Calculations on AlGaSSeTe [Cc, monoclinic] with DFT (PBEsol) yield a median optical excitation energy of 4.986 eV and a ΔE$_{mix}$ vs. Cc Ga$_{2}$SeSTe and Cc Al$_{2}$SeSTe of 8.551 meV/atom.
With HSE06 hybrid DFT, we obtain for the (100) surface of CsLi2Sb [Pmmn] (9.5 Å film) an E$_{surf}$ of 0.43 J/m^2.
Calculations on Cd4ZnS5 [I-4] with r2SCAN meta-GGA yield a CBM effective mass of 0.16 m_0.
Calculations on Ga$_{3}$Zn$_{3}$Zr$_{2}$ [Pmmm, orthorhombic] with HSE06 hybrid DFT yield a N(E) within ~0.4 eV of E$_{F}$ of 0.217 states/eV per atom.
With DFT-LDA, we obtain for AuMg$_{2}$Rh [Fm$\bar{3}$m, cubic] a N(E) within ~0.2 eV of E$_{F}$ of 0.491 states/eV per atom and a mean Fermi speed of 5.996 10⁵ m/s.
With r2SCAN+D3(BJ)+SOC, we obtain for AsGa$_{7}$N$_{2}$P$_{4}$ [Cm, monoclinic] a calculated E$_{gap}$ (HOMO-LUMO) of 0.000 eV.
Calculations on the (1 1 0) surface plane of Al$_{2}$Sc$_{3}$Zn [P4/mmm, tetragonal] (4.6 Å slab) with vdW-DF3-opt2 yield a N(E) within ~0.2 eV of E$_{F}$ of 0.986 states/eV per atom.
With SG4, we obtain for Ge$_{2}$La$_{3}$PdPt [C2/c, monoclinic] a N(E) within ~0.4 eV of E$_{F}$ of 0.855 states/eV per atom.